We ran r²SCAN on substitutional Se on the Si sublattice at an anti-phase boundary on (110) in silicon carbide (No. 216) (after in-plane rigid-body translation from the ideal configuration, in the 0 charge state) (remark: the charge may not stay on the guest) and found that its nearest-neighbour distance of Se at the site closest to the fault plane is 1.936 Å, its Se nearest-neighbour distance far from the fault plane is 1.955 Å and its V_rel (far from the fault) is 6.3 Å3.